Simulation summary

Q: What does dielectric-dependent range-separated hybrid r2SCAN give for Ga adsorbed on free-standing single-layer 2H-WS2 (remark: a shallow level, mostly set by the cell's size; depends on the cell's size; such values missed their lab check)?
A: The transition level above valence band (+1/0) is 2.11 eV, the transition level below conduction band (+1/0) is 0.82 eV and the transition level relative to the vacuum level (+1/0) is -4.32 eV.